Simulation summary

TaTe2, ultrathin sheet, +4.5% biaxial strain in its plane by DFT-PBE -> N(E) within ~0.2 eV of EF 0.891 states/eV per atom, strain energy Es 47.03 meV/atom, mean normal membrane stress (tension positive) 3.851 N/m
4H-SnS2 by PBE+D3(BJ) -> volume per atom 22.5 Å³/atom